Simulation summary

Bi2NiAlO6 (R3, rhombohedral) was studied in r²SCAN+U, where its atomic volume equals 12 Å^3/atom.
C18H20Cl6N2O2Pt (P-1, triclinic) was studied in r²SCAN+rVV10, where its atomic volume equals 11 Å^3/atom.